Simulation summary

Formula	Symmetry	Theory	Density of states within about 0.4 eV of the Fermi energy [states/eV per atom]
GaAu2Se3	No. 9	N12	0.433